{"compound": "trigonal Ta10Ge7", "space_group": "P-31m", "system": "substitutional Zn on the Ge site (6-fold site), substituted fraction x = 1/14", "method": "r2SCAN+SOC", "density of states N(E) averaged over approximately EF ± 0.4 eV [states/eV per atom]": 0.416}
{"compound": "orthorhombic CuSr", "space_group": "Pnma", "system": "neutral native Sr interstitial, 32 atoms/cell", "method": "DFT (r2SCAN)", "maximum atomic displacement in the host lattice [Å]": 3.678}
{"compound": "trigonal Sn2Ta2S7Se", "space_group": "P3m1", "system": "substitutional P on the S site (site 1 of 7), substituted fraction x = 1/28", "method": "MACE-MPA-0 (machine-learned potential)", "remark": "doubtful: it includes the strain energy of another functional's geometry", "substitution energy E_sub [eV]": 1.68}
{"compound": "V3C2", "space_group": "P4/mbm", "method": "hybrid DFT (HSE06)", "atomic volume [Å^3/atom]": 9.0}
{"compound": "tetragonal AlCo2Si", "space_group": "P4/mmm", "system": "(1 1 0) facet, 11.4 Å thick", "method": "SCAN+rVV10", "density of states N(E) averaged over approximately EF ± 0.2 eV [states/eV per atom]": 0.585}
{"compound": "cubic Zn4TiZr", "space_group": "F-43m", "system": "neutral Zn-site vacancy, supercell size: 24 atoms, reference: pure elements", "method": "AM05", "remark": "doubtful: it includes the strain energy of another functional's geometry", "energy of formation [eV]": 2.31}
{"compound": "tetragonal SnIn4Ag15", "space_group": "P4/mmm", "system": "neutral In-site vacancy (site 1 of 2), supercell size: 40 atoms, reference: pure elements", "method": "DFT (r2SCAN)", "energy of formation [eV]": 0.80}
{"compound": "trigonal Pt7Rh2", "space_group": "P-31m", "system": "substitutional Ni on the Pt site (next to 6 Pt and 6 Rh), substituted fraction x = 1/21", "method": "DFT (r2SCAN)", "remark": "doubtful", "density of states N(E) averaged over approximately EF ± 0.4 eV [states/eV per atom]": 1.249, "total spin moment ms of the cell [μB]": 13.45}
{"compound": "RuCoNi2Si8", "space_group": "I4/mmm", "method": "hybrid DFT (HSE06)", "density of states N(E) averaged over approximately EF ± 0.4 eV [states/eV per atom]": 0.215}
{"compound": "rhombohedral Sb4Te3", "space_group": "R-3m", "system": "substitutional Al on the Sb site (6-fold site), substituted fraction x = 1/16", "method": "DFT (PBEsol)", "computed electronic gap between occupied and empty levels [eV]": 0.000}
{"compound": "Ta2MoCo9", "space_group": "P-3m1", "system": "(0001) surface, 12.4 Å film", "method": "hybrid DFT (HSE06)", "density of states N(E) averaged over approximately EF ± 0.2 eV [states/eV per atom]": 0.475}
{"compound": "Zn2TiO4", "space_group": "P4322", "system": "Ga substituting for Ti, 1 in 4", "method": "DFT (r2SCAN)", "remark": "doubtful: the moment doesn't fit the electron count, so bands are partly filled on this k-mesh", "computed largest eigenvalue gap in the neighborhood of the Fermi level [eV]": 2.505, "computed electronic gap between occupied and empty levels [eV]": 0.000, "measured": "undoped Zn2TiO4 (cubic inverse spinel, Fd-3m): optical gap 3.44 eV (direct Tauc plot, phase assigned within multiphase powder, diffuse reflectance Tauc plot)"}